Computed values

Calculations on the reaction Al(N(CH3)2)(CH3)* → Al(CH3)* + N(CH3)2* on Mo(110) with r²SCAN+rVV10//rev-vdW-DF2 (remark: this method puts whole depositions too far uphill) yield a reaction energy at infinite separation of the adsorbed species of -0.24 eV. Calculations on CH3N(C)CH2CCH* → CH3N(C)CH2C* + CH* on Ni(111) with r²SCAN+rVV10//rev-vdW-DF2 (remark: not checked against measurements) yield a reaction energy at infinite separation of the adsorbed species of 0.62 eV. With rev-vdW-DF2, we obtain for CH2CHC* → CH2CC* + H* on the Al-terminated Al3Ti(110) surface (remark: not checked against measurements) a reaction energy at infinite separation of the adsorbed species of 0.50 eV. Calculations on the reaction CH2CH* → CH2C* + H* on Mo/N-terminated β-Mo2N(001) with rev-vdW-DF2 (remark: not checked against measurements) yield a reaction energy at infinite separation of the adsorbed species of -0.58 eV. Calculations on the reaction TiBr* + H* → Ti* + HBr* on Si-terminated C54-TiSi2(111) with r²SCAN+rVV10//rev-vdW-DF2 (remark: this method puts whole depositions too far uphill) yield a reaction energy at infinite separation of the adsorbed species of 2.28 eV. Calculations on the etch step (*Si)2(*SiF)GeF + F(g) → (*Si)2GeF2 + *SiF• (F• breaking the Ge-Si dimer bond, from the Ge side; Ge in place of the reacting Si atom) on Si(100)-(2×1), with one F on each dimer atom (1.18 nm² cell) with RPBE//r²SCAN+rVV10 (remark: not checked against measurements) yield a ΔE_rxn (separated reactants → product) of -2.80 eV. With HSE06-D3(BJ)//r²SCAN+rVV10, we obtain for the reaction O-H* + SiH2I2 → O-SiHI2* + H2 on amorphous SiO2 with 4.1 OH per nm² (1.45 nm² cell) (remark: not checked against measurements; one patch of a glass that a learned potential made; the slab has a lower form) an energy change of reaction from isolated reactants to adsorbed products of -1.18 eV, a reaction energy from the separated reactants to the separated products of -1.12 eV and a gaseous product desorption energy of 0.06 eV. With RPBE//r²SCAN+rVV10, we obtain for the reaction P (adatom) + Ge (top layer) → P (top layer) + Ge (adatom) (an adatom's exchange into the top layer) on clean Si(001)-2×1, with its top layer of Ge (2.36 nm² cell) (remark: not checked against measurements) a reaction energy (ΔE_rxn) of -0.43 eV. With RPBE//r²SCAN+rVV10, we obtain for the reaction H* + H* → H2(g) (recombinative desorption) at two bonded surface atoms (Al-H and N-H) on otherwise bare GaN(10-10) (surface cell area 1.32 nm²) (remark: not checked against measurements) a net reaction energy to the desorbed, separated products of 1.42 eV, a ΔE_rxn (adsorbed products, before desorption) of 1.38 eV and a ΔE_des of the gaseous product of 0.04 eV. Calculations on the migration of the cyclic ligand from Co(cyclo[C(CHCH3)CHCHCHCH])* onto the Al/Co-terminated CoAl(110) surface, leaving a bare Co adatom with RPBE//rev-vdW-DF2 (remark: this method puts whole depositions too far uphill; the program warned about an electronic state; may include the slab's own magnetism) yield a reaction energy at infinite separation of the adsorbed species of 0.46 eV. Calculations on Al(C2H5)3* dissociation into Al(C2H5)2* and C2H5* on the Al/Ir-terminated IrAl(110) surface with r²SCAN+rVV10//rev-vdW-DF2 (remark: this method puts whole depositions too far uphill; a bond is so stretched that an adsorbate may be little more than its pieces) yield a reaction energy at infinite separation of the adsorbed species of -0.59 eV. Calculations on *CH3CH + *O → *CH3C + *OH on Ru(0001) with optB88-vdW//rev-vdW-DF2 (remark: not checked against measurements) yield a reaction energy at infinite separation of the adsorbed species of -0.02 eV.